formula, space group, system, theory, remark, result
Ti substituting for Si at the Σ5 (310)[001] symmetric tilt grain boundary in fluorite CoSi2, -, 1.12 solute atoms per nm², r2SCAN, not checked against measurements; a lower structure may exist, "ΔE_seg, most stable site, referenced to the like site in bulk CoSi2 (negative for binding) -1.39 eV"
gaseous CH3Br, -, name: bromomethane, binary-encounter-Bethe (BEB) theory on G0W0 levels//ωB97X-D3(BJ), not checked against measurements, total electron impact ionisation cross-section at 100 eV 7.12 Å²; total electron impact ionisation cross-section at 200 eV 5.40 Å²; total electron impact ionisation cross-section at 500 eV 3.06 Å²; total electron impact ionisation cross-section at 1000 eV 1.82 Å²
amorphous oxide of In and Ga in the atomic ratio 1:1, -, "O atom (neighbours Ga at 1.86 Å (which has 5 O), In at 2.09 Å (5 O), In at 2.19 Å (6 O)), pristine, quenched model 5, 1 eV broadening, energies calibrated against the measured ZnO peak", r²SCAN with a full core hole, not checked against measurements; a learned potential made the glass, O K-edge XAS peak cross-section (1st of 3 peaks) 0.88 Mb; absolute height of the 2nd of 3 peaks in the oxygen K-edge absorption spectrum 0.73 Mb; photoabsorption cross-section σ at the 3rd of 3 O K-edge peaks 0.80 Mb
gaseous NO3, -, name: the neutral radical of the nitrato ligand, binary-encounter-Bethe (BEB) theory on G0W0 levels//ωB97X-D3(BJ), not checked against measurements, total electron impact ionisation cross-section at 200 eV 5.14 Å²; total electron impact ionisation cross-section at 500 eV 3.32 Å²; total electron impact ionisation cross-section at 1000 eV 2.09 Å²
R3m-structured InGaZnO4 with 4.9×10²⁰ Ge atoms per cubic centimeter in place of 4% of its In atoms, -, "Ga and Zn ordered into separate layers, periodic impurities in the neutral charge state, lattice vectors from r2SCAN before doping, SOC off", r2SCAN, not checked against measurements, "Fermi velocity relative to that of the undoped band, corrected for supercell zone folding 0.99; fraction of spectral weight remaining in the unfolded band at the Fermi surface (FS) 98 %; proportion of the band's wavefunction weight on Ge sites at E = E_F 1.7 %; site-projected band weight at the Fermi surface (replaced atom, before doping) 1.2 %"
H-covered Ge(100)-p(2×1) with all dimers doubly occupied (one H per dimer Ge), -, "surface Ge atom (bonded to 3 Ge, and to C of the adsorbate; level with the adsorbate-free surface's top heavy atom) beside the adsorbed product of the step Ge-H* + ZnEt2 → Ge-Et* + ZnHEt, at a coverage of 0.78/nm²", r²SCAN+rVV10, the product may have lower forms, shortest Ge–Ge bond length 2.45 angstrom; length of the longest germanium–germanium bond 2.49 angstrom; interatomic distance of the Ge-C bond (substrate to adsorbate) 1.97 angstrom
reaction Ni(CH2CHCH2)(Cp)* → Ni(CH2CCH2)(Cp)* + H* on Si-terminated NiSi2(111) precovered with 5.2 I per nm², -, 1.15 nm² surface supercell, rev-vdW-DF2, this method missed its lab check on clean surfaces' barriers; any barrier to entering the layer is left out, transition-state energy relative to the gas-phase reactant 0.06 eV
cubic GaSb, No. 216, "Sb primary knock-on atom (PKA), PKA coordinated by 4 Ga, 144-atom supercell, 0 K, recoil direction [1 0.08 0.09], 55° from the direction to a bonded neighbor, impact parameter 1.6 Å with the Ga atom 4.8 Å ahead, single trajectory, PKA energy 13.1 eV", RPBE on r²SCAN geometries, not checked against measurements; the atoms were still rearranging at a trajectory's end, stored energy of the relaxed damage 1.25 eV
surface reaction HfCl4* + SiH3* → HfCl3* + SiH3Cl* on an Si-terminated (210) slab of HfSi (axes b < c < a), -, -, rev-vdW-DF2, this method puts whole depositions too far uphill, reaction energy with each species adsorbed separately 0.50 eV
AlN, -, "Al-site Mo, charge +2, spin 1/2, about Cs symmetry, nucleus: Al with 4 N at 1.85 to 1.95 Å, 3.17 Å from the atom with the most spin, mean of 2 alike", r²SCAN on HSE06 geometries, the isotropic part lacks core polarization, isotropic hyperfine parameter a for ²⁷Al 18.2 MHz; ²⁷Al dipolar hyperfine coupling b (A_∥ = a_iso + 2b) 1.63 MHz
diffusion of the interstitial N along the coincidence interface of Al3Sc(111) with N-terminated TiN(111), -, "domain-matched at 1:4 surface unit cells, 0° twist, TiN carrying strains of -3.4% and -3.4%", RPBE, the same calculation in r2SCAN missed its lab check; an idealized interface, "defect segregation energy, E_seg, from the Al3Sc bulk to the boundary (negative for attraction) -0.17 eV"
addition reaction Mo((CH3)3CN)2(N(CH3)2)2 + CH3OH → Mo((CH3)3CNH)((CH3)3CN)(N(CH3)2)2(CH3O) in the gas phase, -, -, transition-state theory with Eckart tunneling on PBE0-D3(BJ)//ωB97X-D3(BJ), not checked against measurements; may be far slower at low pressure, log₁₀ of the rate coefficient in cm³ molecule⁻¹ s⁻¹ at 100 °C in the high-pressure limit -21.9; log₁₀ of the rate coefficient in cm³ molecule⁻¹ s⁻¹ at 200 °C in the high-pressure limit -20.7; log₁₀ of the rate coefficient in cm³ molecule⁻¹ s⁻¹ at 300 °C in the high-pressure limit -19.8; log₁₀ of the rate coefficient in cm³ molecule⁻¹ s⁻¹ at 400 °C in the high-pressure limit -19.1